Calculated properties

Pca2_1 HfO$_2$ (001) slab in vacuum (12 cation layers), c-axis polarization, per 26 Å² cell: 1 extra OH⁻ on the positive side, 1 extra H⁺ on the negative side by r2SCAN+rVV10 (remark: not checked against measurements) → surface stress σ$_s$ parallel to the 5.01 Å side of the cell (+ tensile, − compressive) 2.15 N/m, surface stress in the in-plane direction orthogonal to the 5.01 Å edge of the surface cell (positive values tensile) -0.37 N/m, magnitude of the surface stress f$_{xy}$ (x along the 5.01 Å cell edge) 2.67 N/m